Relaxed structures from a DFT study of interstitial H near the interface of Al2O3 on cation-terminated In0.5Ga0.5As(001)

They can include metastable forms and reference structures, such as a clean host or a free molecule. Learned potentials proposed many of the starting structures, and made any amorphous part.

A periodic cell (Al116As96Ga56H5In56O196, charge +1), relaxed in HSE06:
525
Lattice="11.849 11.7451 0 -11.849 11.7451 0 0.4268 0.5867 31.418" pbc="T T T"
In -5.317 5.654 0.017
In -5.356 17.308 0.02
Ga -2.777 3.094 0.083
O 7.854 10.513 0.06
O -3.919 10.616 0.132
In -11.371 11.789 0.111
In 0.487 11.847 0.057
Ga -2.719 14.882 0.132
Ga 2.688 15.069 0.248
Ga 2.668 3.219 0.257
In -0.481 6.627 0.311
In -0.424 18.37 0.289
In 6.139 11.736 0.409
In -5.678 11.79 0.486
Ga 2.928 9.136 0.766
Ga 8.945 9.229 0.836
Ga -8.908 9.15 0.905
Ga -2.85 9.294 0.869
As 4.39 4.684 1.523
As 4.414 16.5 1.518
As 7.628 13.5 1.631
As -1.596 4.68 1.659
As -4.171 13.543 1.682
As -1.56 16.463 1.681
As -4.33 19.158 1.739
As -4.284 7.462 1.757
As 1.563 7.455 1.788
As 1.704 13.403 1.813
As 10.524 10.728 1.88
As -1.259 10.775 1.907
As -10.17 13.363 1.862
As 1.554 19.198 1.856
As -7.389 10.624 2.037
As 4.432 10.582 1.966
In 0.055 3.203 3.121
In 0.081 14.949 3.125
In -5.898 14.991 3.098
In 5.938 14.992 3.059
Ga 3.113 6.068 3.18
Ga 9.012 12.083 3.224
Ga 3.126 17.816 3.211
Ga -2.944 6.054 3.259
In 6.002 8.937 3.27
In -5.817 8.95 3.297
In 0.121 9.095 3.314
Ga -2.795 12.101 3.252
Ga -2.951 17.803 3.262
In 0.088 20.845 3.327
Ga -8.82 12.074 3.43
Ga 3.025 12.067 3.376
As 1.698 4.619 4.627
As -4.187 10.527 4.639
As 7.633 10.51 4.622
As 1.71 16.362 4.642
As -1.536 1.822 4.703
As -4.319 4.602 4.686
As -7.488 7.59 4.739
As -1.52 7.564 4.675
As 4.348 7.578 4.727
As -7.366 13.539 4.736
As 4.478 13.528 4.7
As -1.507 13.587 4.726
As -4.312 16.359 4.707
As -1.543 19.312 4.686
As -10.157 10.527 4.805
As 1.711 10.53 4.792
In 0.118 6.116 6.118
Ga -2.86 9.065 6.146
Ga 8.967 9.066 6.148
In -5.788 11.983 6.138
In 6.048 11.982 6.124
In 0.115 17.861 6.112
In 0.05 0.306 6.156
Ga -2.913 3.212 6.191
Ga 3.054 3.217 6.173
In -5.85 6.12 6.163
In 5.992 6.13 6.169
Ga -8.803 9.069 6.244
Ga 3.051 9.07 6.242
In 0.069 12.046 6.158
Ga 3.062 14.945 6.167
Ga -2.9 14.967 6.205
As 1.677 1.746 7.626
As -1.505 4.681 7.614
As 4.404 4.679 7.648
As -4.249 7.611 7.613
As 1.666 7.587 7.649
As 7.591 7.617 7.623
As -1.512 10.549 7.615
As 10.323 10.549 7.613
As -7.407 10.557 7.639
As 4.445 10.558 7.642
As 1.688 13.487 7.633
As 7.6 13.455 7.644
As -1.499 16.437 7.624
As 4.408 16.415 7.641
As 1.662 19.329 7.646
As -4.24 13.463 7.651
In 0.076 3.207 9.1
Ga 3.047 6.138 9.113
Ga -2.866 6.154 9.079
In -5.837 9.072 9.106
In 0.066 9.08 9.092
In 6.012 9.08 9.118
Ga -8.799 12.022 9.09
Ga -2.866 12.002 9.111
Ga 3.056 12.022 9.1
Ga 8.976 12 9.111
In 6.01 14.949 9.099
In -5.837 14.953 9.099
In 0.083 14.954 9.098
Ga -2.864 17.907 9.084
Ga 3.045 17.877 9.103
In 0.06 20.824 9.084
As -10.192 10.553 10.54
As 1.66 10.557 10.549
As -4.23 16.444 10.549
As -4.233 4.692 10.551
As 1.659 4.698 10.566
As -1.508 7.6 10.573
As 4.426 7.588 10.578
As -4.239 10.533 10.571
As 7.614 10.535 10.584
As -7.438 13.494 10.562
As -1.498 13.478 10.575
As 4.411 13.5 10.573
As 10.349 13.47 10.578
As 1.66 16.445 10.566
As 4.42 19.331 10.568
As -1.506 19.351 10.577
Ga -2.858 3.234 12.014
Ga 3.035 3.232 12
Ga -2.891 9.048 12.033
Ga 3.012 9.057 11.978
Ga 8.969 9.051 12.045
In -5.804 12.052 12.015
In 6.051 12.061 12.022
Ga -2.857 14.987 12.012
Ga 3.03 14.985 12.009
Ga 3.004 20.798 11.975
In -5.809 6.15 12.062
In 0.092 6.158 12.074
In 6.057 6.157 12.069
In 0.091 12.017 12.065
In 11.941 12.004 12.067
In 0.096 17.907 12.076
As -7.454 10.526 13.36
As 4.398 10.535 13.362
As 1.66 1.816 13.483
As -1.48 4.655 13.535
As 4.424 4.669 13.476
As 1.665 7.657 13.544
As -1.538 10.513 13.487
As 10.325 10.504 13.508
As -4.226 13.561 13.479
As 1.648 13.578 13.493
As 7.629 13.56 13.495
As -1.484 16.413 13.538
As 4.409 16.425 13.493
As -4.209 7.592 13.571
As -4.19 19.338 13.585
As 1.662 19.402 13.555
Ga -8.772 12.026 14.775
Ga 3.071 12.036 14.766
Ga 3.059 6.131 14.923
In -5.869 9.151 14.884
In 6.003 9.171 14.876
Ga -2.868 12.052 14.892
Ga 9.003 12.056 14.907
Ga -2.836 6.07 15.044
In -0.035 9.032 15.032
In -5.868 14.959 14.988
In 5.97 14.959 14.989
Ga 3.047 17.885 14.954
In 0.103 3.239 15.082
In 0.081 14.998 15.095
Ga -2.807 17.83 15.08
In -0.035 20.756 15.07
As -10.252 10.722 16.237
As 1.579 10.739 16.224
As 4.504 7.6 16.344
As -4.416 10.788 16.303
As 7.472 10.774 16.321
As -7.327 13.248 16.338
As 4.508 13.253 16.333
As 4.495 19.338 16.388
As 1.772 4.727 16.481
As -1.49 13.375 16.483
As 10.398 13.365 16.491
As -4.2 16.3 16.515
As 7.644 16.299 16.512
As 1.745 16.48 16.516
As -1.477 7.48 16.63
As -1.43 19.193 16.704
Ga 2.897 9.075 17.38
Ga 2.901 20.827 17.44
Ga -3.104 9.136 17.478
Ga 8.788 9.117 17.508
Ga -8.761 14.682 17.639
Ga 3.062 14.682 17.636
In 6.423 6.485 17.736
In -5.429 6.46 17.77
In 0.436 0.532 18.037
In 0.398 12.303 18.016
Ga -2.987 14.583 18.016
Ga 8.894 14.598 17.989
O 1.534 8.021 18.145
In 0.425 6.237 18.22
O 1.539 19.779 18.207
In -5.756 12.173 18.289
In 6.112 12.179 18.256
O -4.464 8.17 18.378
O 7.382 8.189 18.39
In 0.536 17.955 18.392
O 1.658 2.142 18.604
O 1.608 13.92 18.611
O -3.985 13.236 18.939
O 7.888 13.255 18.908
O 4.347 15.113 18.933
H -2.204 3.751 19.013
O -7.502 15.105 18.963
H -2.237 15.472 19.05
O 2.846 10.047 19.061
O -9.003 10.065 19.113
O -3.089 10.168 19.111
O 8.806 10.157 19.149
O 3.507 6.109 19.428
Al 1.361 9.047 19.543
O 3.356 17.78 19.533
O -7.46 12.487 19.643
O 4.374 12.478 19.57
Al 1.384 20.782 19.627
O 0.721 4.655 19.677
Al -4.609 9.299 19.744
Al 7.256 9.345 19.742
O -6.084 10.277 19.683
O 5.758 10.28 19.677
O -5.685 17.557 19.734
Al 4.637 4.87 19.762
O -0.324 9.397 19.828
Al 4.587 16.617 19.78
O 6.071 17.61 19.765
O -0.22 11.823 19.939
O 0.725 16.416 19.868
O -0.324 21.088 19.883
O 11.72 11.766 19.968
Al 1.203 3.012 20.067
Al -1.655 10.669 20.111
Al 4.072 10.823 20.112
Al 1.172 14.747 20.11
Al 10.248 10.652 20.153
Al -7.76 10.825 20.161
O -0.122 6.989 20.383
Al 4.423 14.027 20.543
O -0.025 18.73 20.544
Al -7.416 14.048 20.609
Al 8.08 13.242 20.723
O -0.321 2.519 20.814
Al -3.845 13.276 20.765
O -5.524 14.096 20.831
Al 3.125 6.903 20.87
O 2.245 8.381 20.922
O 6.331 13.977 20.865
O -0.373 14.294 20.853
Al 3.114 18.586 21.012
O 2.325 20.116 20.97
O 2.637 3.031 21.11
Al 0.459 5.564 21.142
O -2.298 12.23 21.113
O 9.644 12.254 21.113
O 2.651 14.705 21.087
Al 6.326 6.755 21.229
O -4.61 8.215 21.187
O 7.301 8.242 21.171
Al -5.613 6.724 21.338
Al -0.824 8.363 21.303
O -2.239 9.548 21.398
O 4.811 15.793 21.356
O -7.074 15.89 21.4
Al 0.454 17.298 21.372
Al -0.799 20.105 21.396
O 8.632 14.858 21.476
O -2.198 21.348 21.497
Al -0.423 12.629 21.623
Al 11.492 12.612 21.64
O -3.232 14.859 21.554
O 2.119 5.754 21.812
O 4.679 7.218 21.786
O -8.586 10.68 21.823
O 3.201 10.676 21.763
Al -5.105 15.513 21.846
Al -1.491 3.298 21.926
O 7.401 11.947 21.874
Al 6.769 15.454 21.872
O -4.516 12.046 22.024
Al -1.509 15.103 21.994
O 2.171 17.443 22.044
O 4.596 18.696 21.968
O 4.366 12.973 22.13
O -0.822 4.925 22.191
O -7.449 13.043 22.211
O 7.005 17.202 22.322
O -4.866 17.252 22.298
Al 3.079 4.29 22.4
Al 2.124 9.345 22.425
O -10.532 12.713 22.395
O 1.271 12.695 22.352
Al 3.144 15.853 22.425
O -0.9 16.716 22.368
O -1.885 7.401 22.496
Al -3.309 8.542 22.488
O 0.33 9.082 22.503
O -1.935 19.153 22.529
Al -3.315 20.287 22.509
O 0.407 20.815 22.539
Al 2.223 21.045 22.487
Al 6.047 12.865 22.552
Al -2.864 11.483 22.765
Al 9.026 11.463 22.757
Al -8.89 12.186 22.804
Al 2.916 12.177 22.755
Al -5.806 12.935 22.83
O -0.99 11.481 23.044
O 10.915 11.45 23.06
O -0.772 2.347 23.25
O -0.788 14.082 23.27
O 6.593 14.457 23.314
O -5.287 14.593 23.337
Al -1.461 6.011 23.481
Al 4.172 7.059 23.497
O 4.064 5.283 23.57
O 2.91 8.249 23.601
O -3.264 9.969 23.645
O 8.422 9.963 23.634
H -3.534 13.618 23.637
O 1.685 15.48 23.588
O 2.966 19.89 23.633
O 1.724 3.795 23.661
O 4.236 16.538 23.67
Al -1.598 17.899 23.742
Al 1.111 2.093 23.804
O -4.204 7.694 23.835
Al -0.068 10.234 23.805
Al 1.096 13.807 23.772
Al 3.867 18.339 23.767
Al 0.021 21.969 23.831
O 7.54 7.609 23.884
O -2.955 12.908 23.93
O 8.899 12.887 23.91
Al -4.443 5.973 24
O 1.738 10.398 24.036
Al -4.549 17.592 24.032
O 1.838 22.088 24.088
O -2.804 5.155 24.224
O 6.223 12.224 24.326
O 2.855 13.076 24.309
O -2.97 16.758 24.278
O -9.008 13.009 24.392
O 0.082 18.09 24.404
O -0.002 6.295 24.484
Al 7.404 13.523 24.534
O -5.879 12.588 24.58
Al 1.309 16.839 24.694
O 5.303 18.588 24.751
Al 1.27 5.042 24.885
Al -1.435 13.347 24.869
Al 10.358 13.388 24.876
O 4.966 7.161 25.049
Al 7.824 9.025 25.002
Al -3.639 8.963 25.086
Al 2.383 9.109 25.085
Al -5.574 14.548 25.078
O -5.532 16.53 25.07
Al 2.486 20.758 25.097
O 0.284 1.462 25.235
O -0.793 9.542 25.248
O 0.327 13.114 25.202
Al 5.084 16.536 25.244
O 6.862 16.578 25.228
O 2.733 17.685 25.248
O -0.769 21.22 25.21
Al 4.579 5.387 25.325
O -5.449 9.654 25.339
O -2.096 18.936 25.309
O -2.337 7.558 25.544
O 6.193 9.617 25.46
O 2.759 5.611 25.616
Al -3.285 4.125 25.712
Al -0.428 7.73 25.695
Al -0.274 19.45 25.66
O -1.623 3.289 25.81
Al -6.398 8.241 25.847
Al 6.059 11.331 25.833
Al -5.717 11.35 25.839
Al 3.712 13.339 25.842
O -1.432 15.018 25.797
Al -3.011 15.759 25.765
Al -8.123 13.055 25.93
O 7.837 14.245 26.018
O -4.071 14.39 26.018
O -7.109 14.608 25.998
O 4.638 14.89 25.967
O 1.281 8.211 26.126
O -2.06 12.229 26.221
O 9.75 12.166 26.249
O 1.349 20.068 26.211
O 3.798 20.544 26.222
O 3.564 9.164 26.329
O 1.14 16.055 26.287
O 0.955 4.247 26.447
Al 5.224 8.421 26.459
O 8.637 9.465 26.53
O 4.621 11.988 26.533
Al 10.311 10.422 26.61
O -7.25 11.684 26.634
O -3.226 9.709 26.684
Al -1.53 10.489 26.71
Al 0.758 1.029 26.84
Al 0.804 12.754 26.828
O 4.587 17.185 26.932
O 6.71 7.343 27.029
Al 2.694 16.89 27.006
Al -2.327 18.361 26.965
O 0.268 22.891 27.023
O 4.579 5.278 27.135
O -0.694 6.585 27.089
Al -2.457 6.667 27.058
O -5.259 7.574 27.074
O 0.271 11.155 27.087
O 2.426 13.303 27.093
Al -0.255 15.376 27.11
O -0.574 18.359 27.085
Al -0.515 3.608 27.171
O -3.082 5.046 27.247
O 6.986 12.024 27.214
O -4.87 12.091 27.223
O -9.427 13.158 27.156
O -3.008 16.761 27.214
Al 2.546 5.009 27.293
Al -3.357 13.004 27.287
Al 8.491 13.031 27.352
Al 2.51 8.139 27.549
Al 2.673 19.863 27.593
Al 4.896 15.49 27.742
Al -6.936 15.319 27.764
O -0.307 2.001 27.901
Al 7.703 8.693 27.924
O -0.205 13.786 27.865
O 4.249 7.63 28.048
Al -4.207 8.881 28.032
O 2.005 18.218 27.989
Al 5.815 6.181 28.078
O 1.899 6.472 28.138
O 6.026 9.464 28.148
Al 5.635 18.162 28.133
O -1.023 9.448 28.23
O 3.147 15.604 28.209
O -1.043 21.193 28.17
O 3.142 3.689 28.297
Al 5.423 12.23 28.313
Al -6.397 11.989 28.401
O -2.869 14.384 28.44
O -5.419 16.22 28.434
O -2.887 19.138 28.393
O 4.215 19.368 28.435
Al 0.211 6.178 28.514
O -2.996 7.485 28.453
O -5.779 9.803 28.478
O -6.909 13.747 28.496
O 4.958 13.929 28.509
O 8.704 14.429 28.489
O 6.292 16.444 28.486
Al 0.362 17.959 28.483
Al 0.381 22.115 28.569
O 1.914 9.521 28.701
Al 0.336 10.434 28.67
Al 3.106 13.764 28.738
Al -3.69 15.909 28.701
Al 8.011 15.995 28.72
O -0.007 16.239 28.68
O 1.973 21.252 28.692
O -0.138 4.456 28.76
O -2.586 12.038 28.771
O 9.242 12.068 28.839
Al -8.735 13.595 28.809
O 3.732 11.935 29.071
O -8.117 11.843 29.214
Al -1.298 13.199 29.184
Al 5.172 8.47 29.311
Al 10.65 13.021 29.279
O 8.393 9.448 29.393
Al -1.832 20.184 29.418
Al -1.87 8.471 29.471
Al -6.617 8.621 29.457
O -3.406 9.515 29.523
O 6.073 6.985 29.712
O -0.5 7.141 29.729
Al 3.048 10.497 29.677
Al 8.072 11.109 29.72
O -0.111 11.8 29.74
O -0.344 18.944 29.69
O -0.057 23.413 29.735
O -5.609 7.182 29.75
Al -8.841 10.427 29.81
Al -3.729 11.18 29.793
O 6.473 11.893 29.779
O 1.706 2.042 29.937
O -5.281 12.04 29.871
O 1.758 13.889 29.911
Al 0.67 15.278 30.046
Al 0.629 3.457 30.058
O -3.522 4.75 30.442
O 4.186 9.336 30.443
O -3.472 16.454 30.418
O -0.97 2.593 30.579
O -7.659 9.364 30.627
O -0.945 14.446 30.552
H -7.697 14.882 30.732
H 4.154 15.012 30.691
O 1.511 4.558 31.078
O 1.509 16.397 31.088
O -1.451 20.513 31.145
O -1.381 8.841 31.181
O 2.197 10.8 31.182
O -9.712 10.722 31.299
